Relaxed structures from a DFT study of the etch step *Zn + *OH + HF(g) + H2O(g) → *Zn-F + H2O(g) + H2O(g) (HF turning OH into H2O, with H2O as the proton's relay) on hydroxylated wurtzite ZnO(10-10), with 3.0 terminal OH, 3.0 bridging OH and 3.0 H2O per nm²

They can include metastable forms, forms that only their symmetry keeps from distorting, and reference structures, such as a clean host or a free molecule. Many lattices were held, and may come from another functional. Learned potentials proposed many of the starting structures, and made any amorphous part.

A slab (1 F, 35 H, 81 O and 64 Zn atoms), relaxed in r2SCAN+rVV10 with the first 88 atoms held:
181
Lattice="12.9027 0 0 0 10.3924 0 0 0 30" pbc="T T F"
H 1.854 4.167 6.003
H 8.318 4.17 6.008
H 1.847 9.373 6
H 8.319 9.37 6.008
H 6.069 4.037 6.57
H 12.515 4.037 6.569
H 6.075 9.238 6.571
H 12.517 9.236 6.568
O 1.286 4.003 6.761
O 5.088 4.026 6.765
O 7.744 4.007 6.762
O 11.533 4.026 6.764
O 1.282 9.206 6.76
O 5.092 9.226 6.764
O 7.747 9.205 6.763
O 11.533 9.224 6.76
H 4.942 3.122 7.176
H 11.389 3.121 7.174
H 4.946 8.321 7.171
H 11.388 8.32 7.169
H 1.544 2.453 7.562
H 7.999 2.456 7.565
H 1.546 7.647 7.561
H 8.002 7.651 7.565
O 4.84 1.925 8.349
O 11.291 1.925 8.347
Zn 1.596 5.087 8.326
Zn 8.048 5.091 8.327
O 4.841 7.121 8.347
O 11.292 7.121 8.347
Zn 1.595 10.286 8.326
Zn 8.048 10.287 8.33
Zn 4.858 0.016 8.387
Zn 11.307 0.016 8.384
O 1.598 1.899 8.387
O 8.049 1.902 8.389
Zn 4.857 5.212 8.388
Zn 11.308 5.212 8.388
O 1.599 7.095 8.386
O 8.051 7.097 8.39
Zn 3.285 2.573 9.286
Zn 6.37 2.577 9.334
Zn 9.738 2.574 9.289
Zn 12.822 2.575 9.333
O 3.223 4.545 9.29
O 9.675 4.546 9.292
Zn 3.287 7.769 9.285
Zn 6.372 7.772 9.333
Zn 9.739 7.77 9.288
Zn 12.823 7.772 9.332
O 3.223 9.742 9.289
O 9.676 9.742 9.292
O 0.008 4.541 9.365
O 6.46 4.542 9.366
O 0.007 9.737 9.365
O 6.46 9.737 9.367
O 3.217 1.942 11.145
O 9.669 1.943 11.146
O 3.217 7.139 11.144
O 9.669 7.139 11.147
O 0 1.941 11.18
O 6.451 1.942 11.181
Zn 0.002 5.164 11.217
Zn 3.221 5.161 11.169
Zn 6.453 5.164 11.218
Zn 9.673 5.161 11.171
O 0 7.138 11.18
O 6.451 7.138 11.181
Zn 0.001 10.359 11.217
Zn 3.221 10.357 11.169
Zn 6.452 10.36 11.218
Zn 9.673 10.357 11.171
Zn 1.617 2.58 12.08
Zn 4.825 2.575 12.082
Zn 8.068 2.58 12.08
Zn 11.278 2.576 12.082
O 1.624 4.546 12.136
O 4.824 4.545 12.131
O 8.075 4.546 12.136
O 11.277 4.545 12.132
Zn 1.617 7.776 12.079
Zn 4.826 7.771 12.081
Zn 8.068 7.777 12.08
Zn 11.279 7.772 12.082
O 1.623 9.742 12.136
O 4.824 9.74 12.131
O 8.075 9.743 12.136
O 11.276 9.74 12.132
O 1.609 1.958 13.954
O 4.834 1.955 13.959
O 8.047 1.962 13.954
O 11.293 1.957 13.957
Zn 1.622 5.187 13.993
Zn 4.831 5.184 13.989
Zn 8.05 5.187 13.991
Zn 11.288 5.182 13.983
O 1.623 7.158 13.964
O 4.826 7.158 13.974
O 8.041 7.157 13.953
O 11.295 7.154 13.954
Zn 1.628 10.378 13.996
Zn 4.83 10.369 13.993
Zn 8.065 10.384 13.989
Zn 11.298 10.377 13.986
Zn 0.002 2.566 14.914
Zn 3.218 2.584 14.897
Zn 6.442 2.571 14.92
Zn 9.666 2.575 14.881
O 0.004 4.545 14.909
O 3.224 4.564 14.944
O 6.446 4.551 14.929
O 9.669 4.55 14.901
Zn 0.008 7.779 14.901
Zn 6.441 7.774 14.931
Zn 9.664 7.775 14.871
O 3.224 9.728 14.93
O 9.678 9.749 14.908
O 0.009 9.756 14.927
O 6.459 9.753 14.918
Zn 3.219 7.752 14.961
O 3.214 1.949 16.74
O 9.668 1.953 16.732
Zn 9.752 5.176 16.747
O 9.669 7.142 16.719
O 6.458 1.968 16.803
O 12.895 1.954 16.793
Zn 3.303 5.172 16.808
Zn 6.391 5.178 16.785
Zn 12.83 5.18 16.756
O 12.899 7.15 16.764
O 6.45 7.151 16.802
Zn 3.312 10.371 16.78
Zn 6.416 10.383 16.777
Zn 9.765 10.378 16.758
Zn 12.841 10.373 16.793
O 3.212 7.144 16.852
Zn 4.819 2.594 17.735
Zn 11.272 2.618 17.714
O 1.603 4.488 17.69
O 8.077 4.51 17.705
O 11.291 4.534 17.74
Zn 11.272 7.818 17.672
O 1.614 9.695 17.696
O 4.875 9.741 17.718
O 8.09 9.693 17.701
Zn 1.615 2.48 17.776
Zn 8.083 2.504 17.777
O 4.851 4.516 17.769
Zn 1.592 7.698 17.822
Zn 8.08 7.68 17.771
Zn 4.837 7.842 17.796
O 11.292 9.726 17.753
H 1.52 5.028 18.52
H 8.153 5.081 18.521
H 1.691 10.208 18.543
H 8.135 10.251 18.525
H 11.212 5.685 18.845
H 4.736 0.499 18.947
H 11.192 0.524 18.923
H 4.963 5.626 18.866
O 1.936 1.43 19.346
O 4.583 1.408 19.348
O 8.391 1.406 19.337
O 11.043 1.43 19.337
O 5.064 6.535 19.328
O 8.471 6.6 19.328
O 11.119 6.591 19.302
O 1.273 6.54 19.38
H 3.598 1.409 19.547
H 10.058 1.439 19.528
H 10.144 6.628 19.537
H 0.349 6.608 19.663
F 3.235 9.017 19.974
H 1.358 1.565 20.102
H 7.809 1.558 20.087
H 4.414 6.566 20.061
H 7.854 6.714 20.058
H 2.178 6.647 20.462
H 3.147 8.255 20.576
O 3.002 6.854 21.099
H 2.771 6.673 22.013

A slab (1 F, 35 H, 81 O and 64 Zn atoms), relaxed in r2SCAN+rVV10 with the first 88 atoms held:
181
Lattice="12.9027 0 0 0 10.3924 0 0 0 30" pbc="T T F"
H 1.854 4.167 6.003
H 8.318 4.17 6.008
H 1.847 9.373 6
H 8.319 9.37 6.008
H 6.069 4.037 6.57
H 12.515 4.037 6.569
H 6.075 9.238 6.571
H 12.517 9.236 6.568
O 1.286 4.003 6.761
O 5.088 4.026 6.765
O 7.744 4.007 6.762
O 11.533 4.026 6.764
O 1.282 9.206 6.76
O 5.092 9.226 6.764
O 7.747 9.205 6.763
O 11.533 9.224 6.76
H 4.942 3.122 7.176
H 11.389 3.121 7.174
H 4.946 8.321 7.171
H 11.388 8.32 7.169
H 1.544 2.453 7.562
H 7.999 2.456 7.565
H 1.546 7.647 7.561
H 8.002 7.651 7.565
O 4.84 1.925 8.349
O 11.291 1.925 8.347
Zn 1.596 5.087 8.326
Zn 8.048 5.091 8.327
O 4.841 7.121 8.347
O 11.292 7.121 8.347
Zn 1.595 10.286 8.326
Zn 8.048 10.287 8.33
Zn 4.858 0.016 8.387
Zn 11.307 0.016 8.384
O 1.598 1.899 8.387
O 8.049 1.902 8.389
Zn 4.857 5.212 8.388
Zn 11.308 5.212 8.388
O 1.599 7.095 8.386
O 8.051 7.097 8.39
Zn 3.285 2.573 9.286
Zn 6.37 2.577 9.334
Zn 9.738 2.574 9.289
Zn 12.822 2.575 9.333
O 3.223 4.545 9.29
O 9.675 4.546 9.292
Zn 3.287 7.769 9.285
Zn 6.372 7.772 9.333
Zn 9.739 7.77 9.288
Zn 12.823 7.772 9.332
O 3.223 9.742 9.289
O 9.676 9.742 9.292
O 0.008 4.541 9.365
O 6.46 4.542 9.366
O 0.007 9.737 9.365
O 6.46 9.737 9.367
O 3.217 1.942 11.145
O 9.669 1.943 11.146
O 3.217 7.139 11.144
O 9.669 7.139 11.147
O 0 1.941 11.18
O 6.451 1.942 11.181
Zn 0.002 5.164 11.217
Zn 3.221 5.161 11.169
Zn 6.453 5.164 11.218
Zn 9.673 5.161 11.171
O 0 7.138 11.18
O 6.451 7.138 11.181
Zn 0.001 10.359 11.217
Zn 3.221 10.357 11.169
Zn 6.452 10.36 11.218
Zn 9.673 10.357 11.171
Zn 1.617 2.58 12.08
Zn 4.825 2.575 12.082
Zn 8.068 2.58 12.08
Zn 11.278 2.576 12.082
O 1.624 4.546 12.136
O 4.824 4.545 12.131
O 8.075 4.546 12.136
O 11.277 4.545 12.132
Zn 1.617 7.776 12.079
Zn 4.826 7.771 12.081
Zn 8.068 7.777 12.08
Zn 11.279 7.772 12.082
O 1.623 9.742 12.136
O 4.824 9.74 12.131
O 8.075 9.743 12.136
O 11.276 9.74 12.132
O 1.603 1.956 13.954
O 4.841 1.951 13.955
O 8.047 1.962 13.952
O 11.292 1.961 13.955
Zn 1.629 5.191 13.99
Zn 4.83 5.182 13.989
Zn 8.046 5.194 13.988
Zn 11.292 5.192 13.979
O 1.618 7.159 13.964
O 4.834 7.153 13.967
O 8.035 7.163 13.962
O 11.308 7.165 13.969
Zn 1.625 10.373 13.997
Zn 4.833 10.365 13.991
Zn 8.06 10.383 13.989
Zn 11.292 10.379 13.982
Zn -0.001 2.583 14.904
Zn 3.221 2.575 14.886
Zn 6.444 2.572 14.92
Zn 9.664 2.578 14.876
O 0.006 4.564 14.917
O 3.223 4.55 14.937
O 6.447 4.553 14.931
O 9.671 4.554 14.892
Zn 0.024 7.774 14.939
Zn 9.662 7.782 14.868
O 3.225 9.72 14.918
O 6.459 9.749 14.919
O 0 9.751 14.917
O 9.675 9.756 14.911
Zn 3.227 7.74 14.955
Zn 6.428 7.769 14.96
O 3.229 1.938 16.726
O 9.669 1.967 16.73
Zn 9.744 5.185 16.73
O 9.671 7.152 16.721
Zn 12.806 0.001 16.767
O 6.468 1.956 16.795
O 12.877 1.976 16.782
Zn 3.318 5.157 16.802
Zn 6.383 5.199 16.781
Zn 12.851 5.206 16.759
O 3.215 7.104 16.814
O 0.058 7.175 16.837
O 6.412 7.167 16.837
Zn 3.324 10.352 16.768
Zn 6.415 10.367 16.779
Zn 9.753 10.389 16.759
O 1.58 9.777 17.639
Zn 1.622 2.435 17.739
Zn 4.83 2.576 17.726
Zn 11.266 2.642 17.71
O 1.607 4.459 17.688
O 8.077 4.52 17.695
O 11.294 4.563 17.732
Zn 11.276 7.831 17.662
O 4.88 9.744 17.729
O 8.092 9.694 17.708
Zn 8.078 2.511 17.772
O 4.859 4.493 17.763
Zn 8.062 7.676 17.769
O 11.28 9.737 17.756
Zn 1.676 7.763 17.877
Zn 4.75 7.829 17.914
H 8.159 5.087 18.512
H 8.135 10.249 18.532
H 1.664 10.279 18.491
H 1.514 4.887 18.559
H 11.179 5.667 18.794
H 4.736 0.481 18.898
H 11.191 0.547 18.919
H 5.049 5.55 18.881
O 4.598 1.385 19.338
O 8.399 1.429 19.34
O 11.044 1.453 19.333
O 8.489 6.608 19.331
O 11.11 6.572 19.29
F 3.054 8.268 19.304
O 1.94 1.445 19.355
O 5.196 6.434 19.383
H 3.617 1.407 19.541
H 10.058 1.461 19.525
O 0.938 6.48 19.506
H 10.134 6.626 19.54
H 12.886 6.547 19.719
H 7.844 6.69 20.041
H 1.341 1.601 20.091
H 7.816 1.581 20.09
H 4.556 6.442 20.117
H 1.469 6.551 20.332
H 3.041 7.547 20.59
O 2.976 6.778 21.243
H 3.04 7.142 22.13

A slab (1 F, 35 H, 81 O and 64 Zn atoms), relaxed in r2SCAN+rVV10 with the first 88 atoms held:
181
Lattice="12.9027 0 0 0 10.3924 0 0 0 30" pbc="T T F"
H 1.854 4.167 6.003
H 8.318 4.17 6.008
H 1.847 9.373 6
H 8.319 9.37 6.008
H 6.069 4.037 6.57
H 12.515 4.037 6.569
H 6.075 9.238 6.571
H 12.517 9.236 6.568
O 1.286 4.003 6.761
O 5.088 4.026 6.765
O 7.744 4.007 6.762
O 11.533 4.026 6.764
O 1.282 9.206 6.76
O 5.092 9.226 6.764
O 7.747 9.205 6.763
O 11.533 9.224 6.76
H 4.942 3.122 7.176
H 11.389 3.121 7.174
H 4.946 8.321 7.171
H 11.388 8.32 7.169
H 1.544 2.453 7.562
H 7.999 2.456 7.565
H 1.546 7.647 7.561
H 8.002 7.651 7.565
O 4.84 1.925 8.349
O 11.291 1.925 8.347
Zn 1.596 5.087 8.326
Zn 8.048 5.091 8.327
O 4.841 7.121 8.347
O 11.292 7.121 8.347
Zn 1.595 10.286 8.326
Zn 8.048 10.287 8.33
Zn 4.858 0.016 8.387
Zn 11.307 0.016 8.384
O 1.598 1.899 8.387
O 8.049 1.902 8.389
Zn 4.857 5.212 8.388
Zn 11.308 5.212 8.388
O 1.599 7.095 8.386
O 8.051 7.097 8.39
Zn 3.285 2.573 9.286
Zn 6.37 2.577 9.334
Zn 9.738 2.574 9.289
Zn 12.822 2.575 9.333
O 3.223 4.545 9.29
O 9.675 4.546 9.292
Zn 3.287 7.769 9.285
Zn 6.372 7.772 9.333
Zn 9.739 7.77 9.288
Zn 12.823 7.772 9.332
O 3.223 9.742 9.289
O 9.676 9.742 9.292
O 0.008 4.541 9.365
O 6.46 4.542 9.366
O 0.007 9.737 9.365
O 6.46 9.737 9.367
O 3.217 1.942 11.145
O 9.669 1.943 11.146
O 3.217 7.139 11.144
O 9.669 7.139 11.147
O 0 1.941 11.18
O 6.451 1.942 11.181
Zn 0.002 5.164 11.217
Zn 3.221 5.161 11.169
Zn 6.453 5.164 11.218
Zn 9.673 5.161 11.171
O 0 7.138 11.18
O 6.451 7.138 11.181
Zn 0.001 10.359 11.217
Zn 3.221 10.357 11.169
Zn 6.452 10.36 11.218
Zn 9.673 10.357 11.171
Zn 1.617 2.58 12.08
Zn 4.825 2.575 12.082
Zn 8.068 2.58 12.08
Zn 11.278 2.576 12.082
O 1.624 4.546 12.136
O 4.824 4.545 12.131
O 8.075 4.546 12.136
O 11.277 4.545 12.132
Zn 1.617 7.776 12.079
Zn 4.826 7.771 12.081
Zn 8.068 7.777 12.08
Zn 11.279 7.772 12.082
O 1.623 9.742 12.136
O 4.824 9.74 12.131
O 8.075 9.743 12.136
O 11.276 9.74 12.132
O 1.602 1.957 13.958
O 4.846 1.957 13.96
O 8.056 1.961 13.955
O 11.307 1.962 13.969
Zn 1.614 5.184 13.995
Zn 4.851 5.179 13.987
Zn 8.063 5.187 13.993
Zn 11.296 5.177 13.986
O 1.6 7.158 13.956
O 4.854 7.153 13.952
O 8.053 7.157 13.955
O 11.294 7.151 13.955
Zn 1.616 10.379 13.995
Zn 4.836 10.376 13.991
Zn 8.05 10.382 13.991
Zn 11.295 10.38 13.985
Zn 0.014 2.561 14.949
Zn 3.221 2.565 14.894
Zn 6.454 2.576 14.92
Zn 9.674 2.58 14.884
O 0.003 4.54 14.926
O 3.23 4.539 14.898
O 6.46 4.555 14.939
O 9.676 4.554 14.915
Zn 3.23 7.785 14.866
Zn 6.455 7.77 14.926
Zn 9.672 7.768 14.888
Zn 12.896 7.778 14.915
O 9.671 9.744 14.896
O 0.002 9.759 14.939
O 3.223 9.759 14.933
O 6.45 9.751 14.94
O 9.678 1.946 16.734
Zn 3.33 5.181 16.742
O 3.258 7.143 16.7
O 9.674 7.155 16.741
Zn 9.74 10.369 16.736
O 3.21 1.946 16.753
O 6.468 1.952 16.797
Zn 6.395 5.186 16.802
Zn 9.759 5.188 16.764
Zn 12.814 5.18 16.779
O 6.458 7.16 16.804
O 12.872 7.152 16.786
Zn 3.297 10.371 16.804
Zn 6.378 10.371 16.806
Zn 12.855 10.361 16.809
O 0.039 1.95 16.852
Zn 4.836 2.62 17.702
Zn 11.275 2.612 17.716
O 4.847 4.527 17.747
O 8.08 4.507 17.711
O 1.62 4.581 17.654
Zn 1.637 7.618 17.71
Zn 4.826 7.824 17.73
Zn 11.275 7.824 17.75
O 1.624 9.652 17.671
O 8.075 9.701 17.706
O 11.276 9.743 17.746
Zn 8.086 2.503 17.773
Zn 1.648 2.564 17.787
O 11.284 4.517 17.755
Zn 8.081 7.693 17.781
O 4.839 9.738 17.782
H 1.661 5.13 18.491
H 8.127 5.069 18.536
H 8.131 10.26 18.529
H 1.525 9.732 18.656
H 11.136 0.455 18.827
H 4.746 5.729 18.928
H 11.182 5.717 18.937
H 4.715 0.54 18.958
O 8.411 1.408 19.336
O 11.018 1.355 19.317
O 1.967 6.584 19.308
O 4.589 6.632 19.335
O 8.371 6.592 19.339
O 11.023 6.622 19.343
O 4.659 1.464 19.351
H 10.025 1.395 19.514
H 3.589 6.64 19.495
H 10.039 6.625 19.535
H 3.709 1.616 19.615
O 2.083 2.23 19.648
H 7.849 1.568 20.101
H 2.186 3.077 20.099
H 7.798 6.752 20.095
H 1.484 6.962 20.053
F 1.047 9.224 20.13
H 12.341 1.118 20.522
H 0.988 1.488 20.485
H 0.654 10.142 20.565
O 0.297 0.9 20.944

A slab (1 F, 35 H, 81 O and 64 Zn atoms), relaxed in r2SCAN+rVV10 with the first 88 atoms held:
181
Lattice="12.9027 0 0 0 10.3924 0 0 0 30" pbc="T T F"
H 1.854 4.167 6.003
H 8.318 4.17 6.008
H 1.847 9.373 6
H 8.319 9.37 6.008
H 6.069 4.037 6.57
H 12.515 4.037 6.569
H 6.075 9.238 6.571
H 12.517 9.236 6.568
O 1.286 4.003 6.761
O 5.088 4.026 6.765
O 7.744 4.007 6.762
O 11.533 4.026 6.764
O 1.282 9.206 6.76
O 5.092 9.226 6.764
O 7.747 9.205 6.763
O 11.533 9.224 6.76
H 4.942 3.122 7.176
H 11.389 3.121 7.174
H 4.946 8.321 7.171
H 11.388 8.32 7.169
H 1.544 2.453 7.562
H 7.999 2.456 7.565
H 1.546 7.647 7.561
H 8.002 7.651 7.565
O 4.84 1.925 8.349
O 11.291 1.925 8.347
Zn 1.596 5.087 8.326
Zn 8.048 5.091 8.327
O 4.841 7.121 8.347
O 11.292 7.121 8.347
Zn 1.595 10.286 8.326
Zn 8.048 10.287 8.33
Zn 4.858 0.016 8.387
Zn 11.307 0.016 8.384
O 1.598 1.899 8.387
O 8.049 1.902 8.389
Zn 4.857 5.212 8.388
Zn 11.308 5.212 8.388
O 1.599 7.095 8.386
O 8.051 7.097 8.39
Zn 3.285 2.573 9.286
Zn 6.37 2.577 9.334
Zn 9.738 2.574 9.289
Zn 12.822 2.575 9.333
O 3.223 4.545 9.29
O 9.675 4.546 9.292
Zn 3.287 7.769 9.285
Zn 6.372 7.772 9.333
Zn 9.739 7.77 9.288
Zn 12.823 7.772 9.332
O 3.223 9.742 9.289
O 9.676 9.742 9.292
O 0.008 4.541 9.365
O 6.46 4.542 9.366
O 0.007 9.737 9.365
O 6.46 9.737 9.367
O 3.217 1.942 11.145
O 9.669 1.943 11.146
O 3.217 7.139 11.144
O 9.669 7.139 11.147
O 0 1.941 11.18
O 6.451 1.942 11.181
Zn 0.002 5.164 11.217
Zn 3.221 5.161 11.169
Zn 6.453 5.164 11.218
Zn 9.673 5.161 11.171
O 0 7.138 11.18
O 6.451 7.138 11.181
Zn 0.001 10.359 11.217
Zn 3.221 10.357 11.169
Zn 6.452 10.36 11.218
Zn 9.673 10.357 11.171
Zn 1.617 2.58 12.08
Zn 4.825 2.575 12.082
Zn 8.068 2.58 12.08
Zn 11.278 2.576 12.082
O 1.624 4.546 12.136
O 4.824 4.545 12.131
O 8.075 4.546 12.136
O 11.277 4.545 12.132
Zn 1.617 7.776 12.079
Zn 4.826 7.771 12.081
Zn 8.068 7.777 12.08
Zn 11.279 7.772 12.082
O 1.623 9.742 12.136
O 4.824 9.74 12.131
O 8.075 9.743 12.136
O 11.276 9.74 12.132
O 1.609 1.958 13.954
O 4.835 1.954 13.958
O 8.047 1.962 13.954
O 11.293 1.958 13.957
Zn 1.623 5.188 13.992
Zn 4.834 5.185 13.988
Zn 8.053 5.187 13.991
Zn 11.289 5.182 13.982
O 1.623 7.16 13.966
O 4.828 7.159 13.974
O 8.046 7.156 13.952
O 11.295 7.154 13.953
Zn 1.626 10.377 13.996
Zn 4.828 10.369 13.993
Zn 8.065 10.385 13.989
Zn 11.299 10.378 13.987
Zn 0.003 2.566 14.915
Zn 3.219 2.585 14.896
Zn 6.442 2.57 14.919
Zn 9.667 2.576 14.88
O 0.004 4.546 14.909
O 3.225 4.565 14.941
O 6.448 4.551 14.929
O 9.671 4.55 14.903
Zn 0.005 7.781 14.9
Zn 6.446 7.775 14.924
Zn 9.666 7.775 14.872
O 3.222 9.731 14.934
O 9.678 9.749 14.909
O 0.009 9.759 14.934
O 6.458 9.754 14.919
Zn 3.221 7.755 14.958
O 3.214 1.953 16.739
O 9.666 1.955 16.732
Zn 9.751 5.177 16.748
O 9.669 7.143 16.719
O 6.455 1.968 16.802
O 12.893 1.957 16.794
Zn 3.305 5.173 16.805
Zn 6.393 5.177 16.785
Zn 12.828 5.181 16.756
O 3.215 7.146 16.847
O 6.455 7.15 16.794
O 12.895 7.151 16.763
Zn 3.313 10.375 16.786
Zn 6.412 10.383 16.779
Zn 9.764 10.38 16.757
Zn 12.846 10.375 16.803
Zn 4.818 2.599 17.736
Zn 11.27 2.619 17.714
O 1.604 4.496 17.687
O 8.078 4.511 17.706
O 11.29 4.535 17.741
Zn 11.269 7.822 17.673
O 1.619 9.694 17.706
O 4.873 9.739 17.725
O 8.087 9.694 17.7
Zn 1.614 2.487 17.774
Zn 8.08 2.504 17.776
O 4.852 4.521 17.769
Zn 1.591 7.696 17.808
Zn 8.08 7.683 17.77
Zn 4.848 7.841 17.779
O 11.292 9.729 17.755
H 1.525 5.034 18.518
H 8.15 5.083 18.522
H 8.133 10.252 18.524
H 1.698 10.2 18.557
H 11.208 5.689 18.846
H 11.189 0.528 18.925
H 4.962 5.642 18.87
H 4.736 0.507 18.962
O 1.94 1.448 19.347
O 8.386 1.406 19.335
O 11.038 1.434 19.337
O 5.064 6.552 19.325
O 8.457 6.601 19.329
O 11.114 6.596 19.303
O 4.582 1.419 19.351
O 1.288 6.552 19.378
H 10.052 1.441 19.528
H 10.14 6.631 19.539
H 3.596 1.421 19.551
H 0.368 6.625 19.671
H 7.828 6.715 20.049
H 1.363 1.579 20.105
H 7.801 1.557 20.085
H 4.408 6.593 20.054
F 3.212 9.129 20.087
H 2.202 6.675 20.449
H 3.145 8.329 20.635
O 3.026 6.887 21.084
H 2.818 6.644 21.989

A slab (1 F, 35 H, 81 O and 64 Zn atoms), relaxed in r2SCAN+rVV10 with the first 88 atoms held:
181
Lattice="12.9027 0 0 0 10.3924 0 0 0 30" pbc="T T F"
H 1.854 4.167 6.003
H 8.318 4.17 6.008
H 1.847 9.373 6
H 8.319 9.37 6.008
H 6.069 4.037 6.57
H 12.515 4.037 6.569
H 6.075 9.238 6.571
H 12.517 9.236 6.568
O 1.286 4.003 6.761
O 5.088 4.026 6.765
O 7.744 4.007 6.762
O 11.533 4.026 6.764
O 1.282 9.206 6.76
O 5.092 9.226 6.764
O 7.747 9.205 6.763
O 11.533 9.224 6.76
H 4.942 3.122 7.176
H 11.389 3.121 7.174
H 4.946 8.321 7.171
H 11.388 8.32 7.169
H 1.544 2.453 7.562
H 7.999 2.456 7.565
H 1.546 7.647 7.561
H 8.002 7.651 7.565
O 4.84 1.925 8.349
O 11.291 1.925 8.347
Zn 1.596 5.087 8.326
Zn 8.048 5.091 8.327
O 4.841 7.121 8.347
O 11.292 7.121 8.347
Zn 1.595 10.286 8.326
Zn 8.048 10.287 8.33
Zn 4.858 0.016 8.387
Zn 11.307 0.016 8.384
O 1.598 1.899 8.387
O 8.049 1.902 8.389
Zn 4.857 5.212 8.388
Zn 11.308 5.212 8.388
O 1.599 7.095 8.386
O 8.051 7.097 8.39
Zn 3.285 2.573 9.286
Zn 6.37 2.577 9.334
Zn 9.738 2.574 9.289
Zn 12.822 2.575 9.333
O 3.223 4.545 9.29
O 9.675 4.546 9.292
Zn 3.287 7.769 9.285
Zn 6.372 7.772 9.333
Zn 9.739 7.77 9.288
Zn 12.823 7.772 9.332
O 3.223 9.742 9.289
O 9.676 9.742 9.292
O 0.008 4.541 9.365
O 6.46 4.542 9.366
O 0.007 9.737 9.365
O 6.46 9.737 9.367
O 3.217 1.942 11.145
O 9.669 1.943 11.146
O 3.217 7.139 11.144
O 9.669 7.139 11.147
O 0 1.941 11.18
O 6.451 1.942 11.181
Zn 0.002 5.164 11.217
Zn 3.221 5.161 11.169
Zn 6.453 5.164 11.218
Zn 9.673 5.161 11.171
O 0 7.138 11.18
O 6.451 7.138 11.181
Zn 0.001 10.359 11.217
Zn 3.221 10.357 11.169
Zn 6.452 10.36 11.218
Zn 9.673 10.357 11.171
Zn 1.617 2.58 12.08
Zn 4.825 2.575 12.082
Zn 8.068 2.58 12.08
Zn 11.278 2.576 12.082
O 1.624 4.546 12.136
O 4.824 4.545 12.131
O 8.075 4.546 12.136
O 11.277 4.545 12.132
Zn 1.617 7.776 12.079
Zn 4.826 7.771 12.081
Zn 8.068 7.777 12.08
Zn 11.279 7.772 12.082
O 1.623 9.742 12.136
O 4.824 9.74 12.131
O 8.075 9.743 12.136
O 11.276 9.74 12.132
O 1.605 1.959 13.96
O 4.849 1.962 13.962
O 8.062 1.959 13.951
O 11.308 1.957 13.966
Zn 1.61 5.186 13.993
Zn 4.853 5.181 13.985
Zn 8.069 5.191 13.991
Zn 11.296 5.178 13.986
O 1.594 7.16 13.96
O 4.854 7.155 13.953
O 8.061 7.161 13.958
O 11.292 7.151 13.957
Zn 1.609 10.381 13.993
Zn 4.85 10.381 13.985
Zn 8.06 10.38 13.994
Zn 11.294 10.375 13.99
Zn 0.008 2.559 14.946
Zn 3.222 2.573 14.89
Zn 6.465 2.581 14.911
Zn 9.678 2.578 14.887
O 0.004 4.539 14.926
O 3.23 4.546 14.899
O 6.462 4.56 14.936
O 9.677 4.552 14.911
Zn 3.225 7.784 14.862
Zn 6.459 7.775 14.92
Zn 9.679 7.768 14.91
Zn 12.887 7.775 14.929
O 9.673 9.743 14.905
O 0.006 9.756 14.943
O 3.23 9.759 14.912
O 6.453 9.755 14.944
O 9.676 1.94 16.73
Zn 3.329 5.194 16.738
O 3.251 7.157 16.706
O 0.041 1.942 16.843
O 3.225 1.958 16.759
O 6.473 1.956 16.785
Zn 6.405 5.204 16.794
Zn 9.759 5.19 16.759
Zn 12.812 5.18 16.779
O 12.863 7.15 16.802
O 6.451 7.177 16.803
O 9.68 7.155 16.761
Zn 3.312 10.382 16.761
Zn 6.386 10.374 16.81
Zn 9.754 10.363 16.755
Zn 12.841 10.353 16.818
Zn 11.274 2.59 17.73
Zn 4.861 2.657 17.672
O 8.077 4.505 17.702
O 11.283 4.496 17.732
O 1.626 4.575 17.658
O 4.851 4.561 17.748
Zn 1.623 7.623 17.711
Zn 4.823 7.843 17.719
O 1.645 9.651 17.659
O 8.071 9.705 17.715
O 11.279 9.726 17.748
Zn 8.092 2.503 17.772
Zn 1.646 2.569 17.763
Zn 8.085 7.7 17.782
Zn 11.285 7.815 17.837
O 4.83 9.763 17.796
H 1.682 5.135 18.489
H 8.108 5.072 18.527
H 8.127 10.275 18.534
H 1.699 9.875 18.618
H 11.179 0.494 18.928
H 4.729 0.585 18.928
H 11.112 5.635 18.899
H 4.743 5.753 18.926
O 8.375 1.403 19.333
O 11.037 1.403 19.343
O 4.705 1.505 19.345
O 10.956 6.527 19.34
O 1.954 6.596 19.319
O 8.3 6.569 19.335
O 4.583 6.654 19.341
H 10.056 1.42 19.54
H 9.975 6.545 19.531
H 3.592 6.652 19.521
H 3.766 1.697 19.601
O 2.075 2.13 19.619
H 1.303 6.839 19.99
H 1.79 0.816 20.14
H 7.789 1.566 20.079
H 7.71 6.731 20.076
F 12.802 8.486 20.107
H 1.797 2.818 20.232
H 0.521 9.208 20.276
O 1.698 10.18 20.32
H 2.472 9.883 20.807
